DFT results

Within r²SCAN+rVV10, the reaction Zr(NMe2)4 → Zr(NMe2)3* + NMe2* (Zr(NMe2)4 = tetrakis(dimethylamido)zirconium) on clean (110) facet of W (1.13 nm² cell) (remark: crowded by its periodic images) is found to have a dTS(Zr–N) of the bond cleaved in the reaction of 3.51 Å and a lower bound on the imaginary frequency of the transition state of 107 1/cm.